| formula | method | remark | electronic contribution to the dielectric constant | ε_static |
|---|---|---|---|---|
| amorphous Hf91Te9 oxide | r2SCAN+rVV10 | a learned potential made the glass | 4.37 | 18.8 |
| amorphous Ge–Se–S (17 at.% Ge, 55 at.% Se and 28 at.% S) | r2SCAN+rVV10 | a learned potential made the glass | 5.72 | 7.04 |
| amorphous Hf-Y-O-N (cation ratio Hf:Y = 78:22, N/(N+O) = 0.47) | r2SCAN+rVV10 | a learned potential made the glass | 5.64 | 23.3 |
| amorphous As23Ge5Se72 | r2SCAN+rVV10 | a learned potential made the glass | 7.52 | 9.89 |
| amorphous SnSiInOx (Sn:Si:In = 69:23:8) | r2SCAN+rVV10 | a learned potential made the glass | 3.70 | 12.1 |
| amorphous NbHfTaOx (Nb:Hf:Ta = 45:44:11) | r2SCAN+rVV10 | a learned potential made the glass | 4.55 | 20.8 |
| amorphous Al45Si43P12 oxide | r2SCAN+rVV10 | a learned potential made the glass | 2.35 | 5.32 |
| amorphous BSiPOx (B:Si:P = 49:40:11) | r2SCAN+rVV10 | a learned potential made the glass | 2.18 | 3.84 |
| amorphous As–Se–S (45 at.% As, 35 at.% Se and 20 at.% S) | r2SCAN+rVV10 | a learned potential made the glass | 7.91 | 11.4 |
| amorphous In-Sn-O (cation ratio In:Sn = 73:27) | r2SCAN+rVV10 | a learned potential made the glass | 4.45 | 16.7 |
| amorphous Si-Ca-O-N (cation ratio Si:Ca = 53:47, N/(N+O) = 0.16) | r2SCAN+rVV10 | a learned potential made the glass | 2.94 | 9.64 |
| amorphous AlYHfOx (Al:Y:Hf = 49:29:22) | r2SCAN+rVV10 | a learned potential made the glass | 3.48 | 13.6 |